First-principles data

crystal, symmetry, case, functional, result
Al, Fm-3m, "Br interstitial (Brᵢ), most stable site, Br next to 4 Al", r2SCAN, minimum Br-Al distance 2.33 Å; distance from Br to the nearest ideal Al lattice site 1.72 Å
GaN, -, "Pt substitutional on Ga (Pt_Ga), charge +2, spin 1/2, about Cs symmetry, nucleus: N with 1 Pt at 1.96 Å and 3 Ga at 2.01 to 2.03 Å, 1.96 Å from the atom with the most spin", DD-PBE0 on HSE06 geometries, isotropic hyperfine parameter A_iso of ¹⁴N 1.82 MHz; nitrogen-14 anisotropic hyperfine parameter (A∥ − a)/2 3.63 MHz; quadrupolar coupling constant C_Q for nitrogen-14 4.37 MHz; integrated spin magnetization in the atom's Voronoi volume 0.063 electrons